* monoclinic HfO2, substitutional La impurity at the Hf site paired with interstitial Cu (La_Hf–Cu_i), net spin 0 μB at charge +2 and 1 μB at charge +1, in a metastable form at charge +1: HISS (remark: the host also self-traps holes; such values missed their lab check) classical (Franck-Condon) emission energy for radiative hole capture at charge +1 0.14 eV, vertical hole photoionization energy of the defect in charge state +2 2.50 eV
* baddeleyite (ZrO2), substitutional Se impurity at the O site (SeO), on the O site with 4 Zr neighbours at a mean 2.21 Å, net spin 0 μB at charge +4 and 1 μB at charge +3, in a metastable form at charge +3: r2SCAN (remark: it has rearranged away from the named sites; one charge is never the lowest (negative U); such energies were too low in their lab check) vertical emission energy for radiative electron capture at charge state +4 0.51 eV
* cubic diamond (C), interstitial C (C_i), net spin 1 μB at charge -1 and 0 μB at charge -2, in a metastable form at charge -1: HSE06 (remark: such energies were too low in their lab check) vertical emission energy for radiative electron capture at charge state -1 0.29 eV, vertical optical transition energy for electron ionization at q = -2 0.43 eV, classical (Franck-Condon) emission energy for radiative hole capture at charge -2 4.86 eV, vertical hole photoionization energy of the defect in charge state -1 5.01 eV
* zinc blende InP (space group F-43m, cubic), substitutional Cu impurity at the In site (CuIn), net spin 1 μB at charge -1 and 0 μB at charge -2: HSE06 (remark: such energies were too low in their lab check) vertical emission energy for radiative electron capture at charge state -1 0.55 eV, vertical optical transition energy for electron ionization at q = -2 0.80 eV, classical (Franck-Condon) emission energy for radiative hole capture at charge -2 0.55 eV, vertical hole photoionization energy of the defect in charge state -1 0.80 eV
* A-La2O3, substitutional Bi impurity at the La site (BiLa), net spin 1 μB at charge -1 and 0 μB at charge -2: r2SCAN (remark: one charge is never the lowest (negative U); the same atoms are lower as another defect; the host also self-traps holes; such energies were too low in their lab check) classical (Franck-Condon) emission energy for radiative hole capture at charge -2 2.03 eV, vertical hole photoionization energy of the defect in charge state -1 4.22 eV
* 4H-SiC, substitutional P impurity at the Si site paired with a missing C atom (PSi–VC), on the hexagonal site of Si and the quasi-cubic site of C, net spin 0 μB at charge +3 and 1 μB at charge +2, in a metastable form at charge +2: DD-r2SCAN (remark: the pair isn't bound at some charges; such values missed their lab check) vertical emission energy for radiative electron capture at charge state +3 2.24 eV, vertical optical transition energy for electron ionization at q = +2 3.28 eV, classical (Franck-Condon) emission energy for radiative hole capture at charge +2 0.22 eV, vertical hole photoionization energy of the defect in charge state +3 1.26 eV
* sapphire (Al2O3), substitutional Li impurity at the Al site (LiAl), net spin 1 μB at charge +1 and 0 μB at charge 0: DD-r2SCAN (remark: such values missed their lab check) vertical emission energy for radiative electron capture at charge state +1 6.57 eV, vertical optical transition energy for electron ionization at q = 0 9.86 eV, classical (Franck-Condon) emission energy for radiative hole capture at charge 0 0.29 eV, vertical hole photoionization energy of the defect in charge state +1 3.58 eV
* zircon-type HfSiO4, substitutional Sc impurity at the Hf site (ScHf), net spin 1 μB at charge 0 and 0 μB at charge -1: HISS (remark: the same atoms are lower as another defect; such values missed their lab check) vertical emission energy for radiative electron capture at charge state 0 5.64 eV, vertical hole photoionization energy of the defect in charge state 0 2.57 eV
* α-quartz SiO2, substitutional Ge impurity at the Si site paired with interstitial Na (Ge_Si–Na_i), net spin 1 μB at charge 0 and 0 μB at charge -1, in a metastable form at charge -1: DD-r2SCAN (remark: one charge is never the lowest (negative U); such values missed their lab check) vertical emission energy for radiative electron capture at charge state 0 1.22 eV, vertical optical transition energy for electron ionization at q = -1 5.16 eV, classical (Franck-Condon) emission energy for radiative hole capture at charge -1 5.42 eV, vertical hole photoionization energy of the defect in charge state 0 9.36 eV
* β-Ga2O3, substitutional P impurity at the O site (PO), on the O site with 3 Ga neighbours at a mean 1.87 Å, net spin 1 μB at charge +2 and 0 μB at charge +1, in a metastable form at charge +2: DD-r2SCAN (remark: one charge is never the lowest (negative U); the host also self-traps holes; such values missed their lab check) classical (Franck-Condon) emission energy for radiative hole capture at charge +1 0.63 eV, vertical hole photoionization energy of the defect in charge state +2 3.00 eV
* zinc-blende AlAs (space group F-43m), vacancy of As, net spin 0 μB at charge +3 and 1 μB at charge +2: r2SCAN (remark: one charge is never the lowest (negative U); such energies were too low in their lab check) vertical emission energy for radiative electron capture at charge state +3 1.23 eV, vertical hole photoionization energy of the defect in charge state +3 0.58 eV
* zinc blende GaAs (space group F-43m, cubic), substitutional Sn impurity at the Ga site paired with a missing As atom (SnGa–VAs), net spin 0 μB at charge +2 and 1 μB at charge +1: r2SCAN (remark: one charge is never the lowest (negative U); such energies were too low in their lab check) vertical emission energy for radiative electron capture at charge state +2 0.06 eV, vertical optical transition energy for electron ionization at q = +1 0.84 eV, classical (Franck-Condon) emission energy for radiative hole capture at charge +1 0.12 eV, vertical hole photoionization energy of the defect in charge state +2 0.90 eV
* HfZrO4 (space group Pc), Rh on Hf's site, net spin 0 μB at charge -1 and 1 μB at charge -2: HISS (remark: the host also self-traps holes; such values missed their lab check) classical (Franck-Condon) emission energy for radiative hole capture at charge -2 2.53 eV, vertical hole photoionization energy of the defect in charge state -1 5.71 eV
* bixbyite In2O3, interstitial H paired with interstitial O (H_i–O_i), net spin 1 μB at charge 0 and 0 μB at charge -1: DD-r2SCAN (remark: one charge is never the lowest (negative U); the host also self-traps holes; such values missed their lab check) classical (Franck-Condon) emission energy for radiative hole capture at charge -1 0.89 eV
* wurtzite AlN (space group P63mc, hexagonal), substitutional Mo impurity at the Al site (MoAl), net spin 2 μB at charge +1 and 1 μB at charge 0: DD-r2SCAN (remark: the spin is unsure; a lower electronic state was found; such values missed their lab check) vertical emission energy for radiative electron capture at charge state +1 1.55 eV, vertical optical transition energy for electron ionization at q = 0 3.08 eV, classical (Franck-Condon) emission energy for radiative hole capture at charge 0 3.56 eV, vertical hole photoionization energy of the defect in charge state +1 5.10 eV
* rutile TiO2 (space group P42/mnm), Ir on Ti's site, net spin 2 μB at charge +1 and 1 μB at charge 0: HSE06 (remark: depends on the cell's size; the host also self-traps holes; such energies were too low in their lab check) classical (Franck-Condon) emission energy for radiative hole capture at charge 0 0.82 eV, vertical hole photoionization energy of the defect in charge state +1 2.25 eV
* monoclinic InGaZnO4 (space group P2/m, monoclinic), substitutional Mg impurity at the Zn site paired with Zn on the Ga site (MgZn–ZnGa), with its cations ordered, net spin 1 μB at charge 0 and 0 μB at charge -1: r2SCAN (remark: such energies were too low in their lab check) vertical emission energy for radiative electron capture at charge state 0 1.18 eV, vertical hole photoionization energy of the defect in charge state 0 0.61 eV
* rutile SnO2, substitutional Ni impurity at the Sn site (NiSn), net spin 1 μB at charge +1 and 0 μB at charge 0: HSE06 (remark: such energies were too low in their lab check) vertical emission energy for radiative electron capture at charge state +1 1.42 eV, vertical hole photoionization energy of the defect in charge state +1 1.44 eV
* zinc-blende ZnS (space group F-43m), Cr on Zn's site, net spin 3 μB at charge +1 and 4 μB at charge 0: HSE06 (remark: such energies were too low in their lab check) vertical emission energy for radiative electron capture at charge state +1 2.04 eV, vertical optical transition energy for electron ionization at q = 0 2.97 eV, classical (Franck-Condon) emission energy for radiative hole capture at charge 0 0.41 eV, vertical hole photoionization energy of the defect in charge state +1 1.34 eV
* diamond cubic Si (space group Fd-3m, cubic), Ga on a lattice site paired with Se on a lattice site (GaSi–SeSi), net spin 0 μB at charge +1 and 1 μB at charge 0: HISS (remark: such values missed their lab check) vertical emission energy for radiative electron capture at charge state +1 0.14 eV, vertical optical transition energy for electron ionization at q = 0 0.22 eV, classical (Franck-Condon) emission energy for radiative hole capture at charge 0 1.20 eV, vertical hole photoionization energy of the defect in charge state +1 1.28 eV
* B1 MgO, substitutional Co impurity at the Mg site (CoMg), net spin 3 μB at charge 0 and 2 μB at charge -1: r2SCAN (remark: such energies were too low in their lab check) vertical emission energy for radiative electron capture at charge state 0 0.45 eV, vertical optical transition energy for electron ionization at q = -1 2.78 eV, classical (Franck-Condon) emission energy for radiative hole capture at charge -1 2.91 eV, vertical hole photoionization energy of the defect in charge state 0 5.24 eV
* rutile GeO2 (space group P42/mnm, tetragonal), substitutional N impurity at the O site (NO), net spin 0 μB at charge +5 and 1 μB at charge +4, in a metastable form at charge +5: HSE06 (remark: it has rearranged away from the named sites; the same atoms are lower as another defect; an unsure charge correction; such energies were too low in their lab check) vertical emission energy for radiative electron capture at charge state +5 2.05 eV, vertical hole photoionization energy of the defect in charge state +5 1.72 eV
* h-BN (space group P63/mmc), B on N's site, net spin 0 μB at charge 0 and 1 μB at charge -1: HSE06 (remark: such energies were too low in their lab check) vertical emission energy for radiative electron capture at charge state 0 1.81 eV, vertical optical transition energy for electron ionization at q = -1 2.58 eV, classical (Franck-Condon) emission energy for radiative hole capture at charge -1 2.97 eV, vertical hole photoionization energy of the defect in charge state 0 3.74 eV
* diamond-cubic Ge (space group Fd-3m), Si on Ge's site next to a vacancy of Ge, net spin 2 μB at charge -2 and 1 μB at charge -3: DD-r2SCAN (remark: the spin is unsure; the pair isn't bound at some charges; depends on the cell's size; such values missed their lab check) vertical emission energy for radiative electron capture at charge state -2 0.08 eV, vertical optical transition energy for electron ionization at q = -3 0.20 eV, classical (Franck-Condon) emission energy for radiative hole capture at charge -3 0.50 eV, vertical hole photoionization energy of the defect in charge state -2 0.62 eV